Computed values

At the WC level, Ga₂PdPtTi₂ (P6̄m2, No. 187) (at 4 GPa) shows an average volume per atom of 14.6 Å³ per atom.
According to r2SCAN, RhPt5 (Cmmm) (-1.5% biaxial strain in the (010) plane) has an average volume per atom of 14.9 Å³ per atom.